Computed values

Q: What does DFT-r2SCAN give for a freestanding nanowire (growth direction [10-10], diameter 0.82 nm) of hexagonal TaSi2 [P6222, hexagonal] (30 atoms per unit cell, composition Ta10Si20)?
A: The mean change in bond length on relaxing from the ideal cut is -1.5 % and the largest distance between nuclei across the wire is 7.0 Å.

Q: What does DFT-r2SCAN give for a freestanding nanowire (growth direction [100], diameter 1.32 nm) of cubic ScAl [Pm-3m, cubic] (24 atoms per unit cell, composition Al12Sc12) (remark: magnetic here, unlike the bulk, perhaps spuriously)?
A: The mean change in bond length on relaxing from the ideal cut is 0.0 % and the largest distance between nuclei across the wire is 12.7 Å.

Task: estimate the DFT-r2SCAN result for a free-standing 0.45 nm diameter [111] nanowire of Nb3Al [Pm-3n] (8 atoms per repeat, as Al2Nb6) (remark: partly reconstructed from the ideal cut; magnetic here, unlike the bulk, perhaps spuriously).
Answer: mean change in bond length on relaxing from the ideal cut -3.7 % and largest distance between nuclei across the wire 3.5 Å

Task: estimate the DFT-PBEsol result for a freestanding nanowire (growth direction [2-1-10], diameter 1.52 nm) of hexagonal Co [P63/mmc, hexagonal] (43-atom repeat unit).
Answer: mean change in bond length on relaxing from the ideal cut -0.8 % and largest distance between nuclei across the wire 14.3 Å

Task: estimate the DFT-r2SCAN result for a free-standing 0.44 nm diameter [10-10] nanowire of Pd2Al3 [P-3m1] (7 atoms per repeat, as Al4Pd3) (remark: partly reconstructed from the ideal cut; magnetic here, unlike the bulk, perhaps spuriously).
Answer: mean change in bond length on relaxing from the ideal cut -2.2 % and largest distance between nuclei across the wire 3.4 Å

Q: What does DFT-r2SCAN give for a freestanding nanowire (growth direction [100], diameter 1.65 nm) of tetragonal NbAs [I41md, tetragonal] (42 atoms per unit cell, composition Nb21As21) (remark: partly reconstructed from the ideal cut; magnetic here, unlike the bulk, perhaps spuriously)?
A: The mean change in bond length on relaxing from the ideal cut is 0.8 % and the largest distance between nuclei across the wire is 16.2 Å.

Task: estimate the DFT-r2SCAN result for a freestanding nanowire (growth direction [110], diameter 0.47 nm) of cubic AuAl2 [Fm-3m, cubic] (4 atoms per unit cell, composition Al3Au) (remark: partly reconstructed from the ideal cut).
Answer: mean change in bond length on relaxing from the ideal cut -7.0 % and largest distance between nuclei across the wire 3.9 Å

Q: What does DFT-r2SCAN give for a freestanding nanowire (growth direction [110], diameter 0.65 nm) of tetragonal Ta2Si [I4/mcm, tetragonal] (18 atoms per unit cell, composition Ta12Si6) (remark: magnetic here, unlike the bulk, perhaps spuriously)?
A: The mean change in bond length on relaxing from the ideal cut is -3.0 % and the largest distance between nuclei across the wire is 4.8 Å.

Q: What does DFT-r2SCAN give for a freestanding nanowire (growth direction [110], diameter 0.42 nm) of cubic Mo [Im-3m, cubic] (4-atom repeat unit)?
A: The mean change in bond length on relaxing from the ideal cut is -9.9 % and the largest distance between nuclei across the wire is 2.2 Å.